Simulation summary

Calculations on the coincidence interface of RhAl(110) with O-terminated α-quartz SiO2(0001) (matched at 10:6 surface cells, rotated by 0°, SiO2 strained by 0.9% and -1.1%) with PBEsol (remark: not checked against measurements; an idealized interface; a lower structure may exist; the partner has distorted; the bare oxygen-rich face may have a lower form) yield a cleavage energy within the RhAl, with the interfacial RhAl layer remaining attached of 4.29 J m⁻².